First-principles data

| crystal | space group | case | measured | method | unit cell dimension a [Å] | lattice constant c [Å] | theoretical density [g/cm³] | average nearest-neighbor distance [Å] | distance from boron to the closest atom in its first coordination shell [Å] | maximum first-shell bond length around boron [Å] |
|---|---|---|---|---|---|---|---|---|---|---|
| BN | #187 | -1.5% (0001) biaxial strain | unstrained BN (zincblende, F-43m): density = 3.45 g/cm³ (experimental, not X-ray); unstrained BN (α-BN, graphite type, P-6m2): a = 2.504, c = 6.674 Å | rev-vdW-DF2 | 2.473 | 6.472 | 2.405 | 1.428 | 1.428 | 1.428 |